Calculated properties

* Rb2Pb2Ti2O7 (No. 164): G0W0@r2SCAN, before the exciton computed G0W0 band gap without excitonic effects 5.05 eV